{"compound": "HfTi2Zn2Al2", "space_group": "Cm", "system": "Cm order with 70% unlike pairs", "method": "hybrid DFT (HSE06)", "remark": "doubtful: it includes the strain energy of another functional's geometry", "ΔEf [eV per atom]": -0.3}
{"compound": "La₂Pd₄Pt₂Ga", "space_group": "C2/m", "method": "PET-OMat-S (machine-learned potential)", "ΔEf [eV per atom]": -0.9}
{"compound": "V₂Sn₃S₁₀", "space_group": "C2/m", "method": "HSE06+D3(BJ)", "remark": "doubtful: it includes the strain energy of another functional's geometry", "ΔEf [eV per atom]": -0.6}
{"compound": "Ca₂AuCu₄As₃", "space_group": "P4̄m2", "method": "DFT (PBEsol)", "ΔEf [eV per atom]": -0.5}
{"compound": "MgCdZn₄O₆", "space_group": "P3m1", "method": "hybrid DFT (HSE06)", "ΔEf [eV per atom]": -1.6}
{"compound": "Ti6CrMn5", "space_group": "Cmmm", "method": "DFT (r2SCAN)", "remark": "doubtful", "ΔEf [eV per atom]": -0.1}
{"compound": "PbMg₂As₂O₈", "space_group": "R3̄", "method": "WC", "remark": "doubtful: it includes the strain energy of another functional's geometry", "ΔEf [eV per atom]": -1.8}
{"compound": "TlBiS2", "space_group": "R3m", "method": "RPA@r²SCAN", "remark": "doubtful: it includes the strain energy of another functional's geometry", "ΔEf [eV per atom]": -0.5}
{"compound": "Sc₂In₂As₃F₃", "space_group": "C2", "method": "DFT (LDA)", "remark": "doubtful: it includes the strain energy of another functional's geometry", "ΔEf [eV per atom]": -1.7}
{"compound": "Ca3Fe2O4Cl2", "space_group": "I4/mmm", "method": "DFT (PBEsol)", "ΔEf [eV per atom]": -2.2}
{"compound": "Pb₂NaCuS₂F₂", "space_group": "P4̄m2", "method": "SevenNet-0 (machine-learned potential)", "ΔEf [eV per atom]": -1.2}
{"compound": "Cd4In2AsPN8", "space_group": "Pm", "method": "PET-OMat-S (machine-learned potential)", "ΔEf [eV per atom]": 0.1}
{"compound": "HfMn₂Ga₅", "space_group": "I4/mmm", "system": "ferromagnetic order", "method": "LAK", "remark": "doubtful: it includes the strain energy of another functional's geometry", "ΔEf [eV per atom]": -0.3}
{"compound": "CdScBi", "space_group": "P4/nmm", "method": "SCAN", "remark": "doubtful: it includes the strain energy of another functional's geometry", "ΔEf [eV per atom]": -0.5}
{"compound": "LaEuAg₂Cu₂Ge₄", "space_group": "C222", "method": "DFT (r2SCAN)", "ΔEf [eV per atom]": -0.5}
{"compound": "ordered Mn₂Ga₀.₅In₀.₅", "space_group": "Cmmm", "method": "SevenNet-l3i5 (machine-learned potential)", "remark": "doubtful: it relaxed to a cell whose proportions differ from the given one's by over 8%", "ΔEf [eV per atom]": 0.1}
{"compound": "Ta₃Ti₃In₂", "space_group": "I4mm", "method": "r²SCAN+SOC", "ΔEf [eV per atom]": -0.2}
{"compound": "Ba₂SrScTi₂O₉", "space_group": "P3̄m1", "method": "MACE-MPA-0 (machine-learned potential)", "ΔEf [eV per atom]": -3.2}
{"compound": "HfCu2Zn", "space_group": "P4/mmm", "method": "MACE-MPA-0 (machine-learned potential)", "ΔEf [eV per atom]": -0.1}
{"compound": "Nb2V3N5", "space_group": "P-6m2", "method": "RPA@r²SCAN", "remark": "doubtful: it includes the strain energy of another functional's geometry", "ΔEf [eV per atom]": -1.1}
{"compound": "MnGa2Al6", "space_group": "P-62c", "method": "DFT (r2SCAN)", "ΔEf [eV per atom]": 0.0}
{"compound": "Ge3Sn3S4Se2", "space_group": "C2/m", "method": "PET-MAD-S 1.6 (machine-learned potential)", "ΔEf [eV per atom]": -0.3}
{"compound": "ScTiNi₂", "space_group": "P4/mmm", "method": "hybrid DFT (HSE06)", "remark": "doubtful: it includes the strain energy of another functional's geometry", "ΔEf [eV per atom]": -0.4}
{"compound": "Sb₃S₄", "space_group": "R3̄m", "method": "r²SCAN+D3(BJ)", "ΔEf [eV per atom]": -0.2}